First-principles data

r²SCAN+rVV10 gives RuO4 on mono-F-terminated Si(100)-(2×1), both dimer atoms carrying one F each (molecular adsorption, coverage 0.85 nm⁻²) (remark: at best metastable, as a reacted form is lower in r2SCAN+rVV10) a shortest nonbonded Ru···F distance between adsorbate Ru and surface F of 2.96 angstrom and a largest-magnitude change in Ru-O bond length on adsorption (signed) of 0.025 angstrom.